DFT results

Crystal  Space group  Method  Volume [Å³/atom]
potassium pyrocarbonate  Pmc2₁, no. 26  r2SCAN  14.7
Sc₄Rh₇Si₆  Im3̄m, no. 229  r2SCAN  15.1